{"formula": "beta-Si₃N₄", "sg": "P6₃/m, no. 176", "case": "defect pair of substitutional carbon on the nitrogen site and substitutional carbon on the silicon site, charge 0, Cs symmetry, local vibrational mode: the 3rd highest of 3, in a phonon gap", "xc": "r²SCAN", "remark": "its lab check passed, but had no case like this; may lie within the host's longitudinal optical band", "isotope shift of the harmonic wavenumber (¹⁵N in place of ¹⁴N at an N 1.55 Å from the defect's C) [cm-1]": -8.3}
{"formula": "m-HfO₂", "case": "defect pair of substitutional carbon on the oxygen site and substitutional magnesium on the hafnium site, charge 0, at a 3-fold site of O, C1 symmetry, local vibrational mode: the only one, mainly a stretch of O-C", "xc": "r²SCAN", "remark": "its lab check passed, but had no case like this", "isotope shift of the harmonic wavenumber (¹³C in place of ¹²C at the defect's C) [cm-1]": -29.1, "isotope shift of the harmonic wavenumber (¹⁸O in place of ¹⁶O at an O 1.33 Å from the defect's C) [cm-1]": -26.6}
{"formula": "diamond cubic Si", "sg": "Fd-3m", "case": "Al on Si's site next to interstitial F, charge 0, C1 symmetry, local vibrational mode: the only one, an asymmetric Si-F-Al stretch", "xc": "r²SCAN", "isotope shift of the harmonic wavenumber (³⁰Si in place of ²⁸Si at a Si 1.69 Å from the defect's F) [cm-1]": -4.5}
{"formula": "quartz (SiO₂)", "sg": "P3₂21, no. 154", "case": "defect pair of substitutional carbon on the oxygen site and fluorine in an interstitial position, charge +1, C1 symmetry, local vibrational mode: the 2nd highest of 2, an asymmetric Si-C-Si stretch, in a phonon gap", "xc": "r²SCAN", "remark": "its lab check passed, but had no case like this", "isotope shift of the harmonic wavenumber (¹³C in place of ¹²C at the defect's C) [cm-1]": -29.5}
{"formula": "4H-SiC", "sg": "P6₃mc, no. 186", "case": "defect pair of nitrogen in an interstitial position and oxygen in an interstitial position, 4H polytype, charge +1, Cs symmetry, local vibrational mode: the 5th highest of 5 found about its light atoms, in a phonon gap", "xc": "r²SCAN", "remark": "its lab check passed, but had no case like this", "isotope shift of the harmonic wavenumber (¹⁸O in place of ¹⁶O at the defect's O) [cm-1]": -10.3, "isotope shift of the harmonic wavenumber (³⁰Si in place of ²⁸Si at a Si 1.63 Å from the defect's N) [cm-1]": -5.0}
{"formula": "InGaZnO4", "sg": "P2/m", "case": "Li on Zn's site next to interstitial H, Ga and Zn ordered in rows, charge 0, C1 symmetry, local vibrational mode: the 3rd highest of 3, a bend or wag of H across its bond to O", "xc": "r²SCAN", "isotope shift of the harmonic wavenumber (D in place of the defect's H) [cm-1]": -270.1, "harmonic H/D wavenumber ratio (D in place of the defect's H)": 1.348, "isotope shift of the harmonic wavenumber (¹⁸O in place of ¹⁶O at an O 1.00 Å from the defect's H) [cm-1]": -2.8}
{"formula": "wurtzite GaN", "sg": "P63mc", "case": "Be on Ga's site next to O on N's site, charge 0, C3v symmetry, local vibrational mode: the 4th highest of 4, shared by the defect's Be and O, in a phonon gap", "xc": "r²SCAN", "remark": "its lab check passed, but had no case like this", "isotope shift of the harmonic wavenumber (¹⁸O in place of ¹⁶O at the defect's O) [cm-1]": -5.1}
{"formula": "α-Al₂O₃", "case": "defect pair of substitutional carbon on the aluminum site and substitutional zinc on the aluminum site, charge +2, C1 symmetry, local vibrational mode: the 2nd highest of 3", "xc": "r²SCAN", "remark": "its lab check passed, but had no case like this", "isotope shift of the harmonic wavenumber (¹³C in place of ¹²C at the defect's C) [cm-1]": -40.0}
{"formula": "monoclinic ZrO₂", "sg": "P2₁/c, no. 14", "case": "defect pair of substitutional tantalum on the zirconium site and hydrogen in an interstitial position, charge 0, C1 symmetry, local vibrational mode: the 2nd highest of 3", "xc": "r²SCAN", "isotope shift of the harmonic wavenumber (D in place of the defect's H) [cm-1]": -342.1, "harmonic H/D wavenumber ratio (D in place of the defect's H)": 1.374}
{"formula": "ordered Hf₀.₅Zr₀.₅O₂", "sg": "Pc, no. 7", "case": "hydrogen in an interstitial position, polar orthorhombic phase, Hf and Zr in alternate (001) planes, charge +1, C1 symmetry, local vibrational mode: the highest of 3, mainly a stretch of O-H", "xc": "r²SCAN", "isotope shift of the harmonic wavenumber (D in place of the defect's H) [cm-1]": -973.5, "harmonic H/D wavenumber ratio (D in place of the defect's H)": 1.375, "isotope shift of the harmonic wavenumber (¹⁸O in place of ¹⁶O at an O 0.97 Å from the defect's H) [cm-1]": -11.1}
{"formula": "HfSiO₄", "sg": "I4₁/amd, no. 141", "case": "defect pair of substitutional aluminum on the silicon site and hydrogen in an interstitial position, charge 0, C1 symmetry, local vibrational mode: the highest of 4, mainly a stretch of O-H", "xc": "r²SCAN", "remark": "rough, as the stretch pulls hard on its neighbours", "isotope shift of the harmonic wavenumber (D in place of the defect's H) [cm-1]": -921.7, "harmonic H/D wavenumber ratio (D in place of the defect's H)": 1.374, "isotope shift of the harmonic wavenumber (¹⁸O in place of ¹⁶O at an O 0.98 Å from the defect's H) [cm-1]": -10.8}